Calculations on the first intermediate in the aqueous cleavage of the Si-Si bond of SiH(SiH3)2-SiH3 (a cluster model of silicon) by OH⁻ (3 further explicit waters, etchant at 1 mol/L, associative path; at this point: adduct) with ωB97M-V/SMD//B3LYP-D4 yield a Wiberg bond index of the Si–Si bond to the leaving group of 0.96, an intrinsic atomic orbital (IAO) charge on the Si center of 0.41 e, a leaving-silicon IAO charge of 0.33 e and a Si-O WBO (newly formed bond) of 0.40. With ωB97M-V/SMD//B3LYP-D4, we obtain for the first transition state in the aqueous cleavage of the Si-Si bond of Si(SiH3)(PH2)(OH)-SiH3 (a cluster model of silicon with phosphorus) by HF2⁻ (3 further explicit waters, etchant at 1 mol/L, associative path; at this point: Si-F forms and 2 H transfers) a Wiberg bond index of the Si–Si bond to the leaving group of 0.93, an intrinsic atomic orbital (IAO) charge on the Si center of 0.77 e, a leaving-silicon IAO charge of 0.34 e and a WBI(Si–F, forming) of 0.21. With ωB97M-V/SMD//B3LYP-D4, we obtain for the first transition state in the aqueous cleavage of the Si-Si bond of SiF-Si across the dimer of a nine-atom cage cut from Si(100) and capped with H (a cluster model of silicon) by HF2⁻ (3 further explicit waters, etchant at 1 mol/L, associative path; at this point: Si-F forms) a Wiberg bond index of the Si–Si bond to the leaving group of 0.93, an intrinsic atomic orbital (IAO) charge on the Si center of 0.70 e, a leaving-silicon IAO charge of 0.03 e and a WBI(Si–F, forming) of 0.15. With ωB97M-V/SMD//B3LYP-D4, we obtain for the second transition state in the aqueous oxidation of the Si-Si bond of Si(OH)-Si under the dimer of a nine-atom cage cut from Si(100) and capped with H (a cluster model of silicon) by HO2⁻ (3 further explicit waters, etchant at 1 mol/L, multistep oxidation; at this point: Si-O forms, Si-Si breaks, O-O breaks and H transfer) a Wiberg bond index of the Si–Si bond to the leaving group of 0.62, an intrinsic atomic orbital (IAO) charge on the Si center of 0.84 e and a leaving-silicon IAO charge of 0.09 e.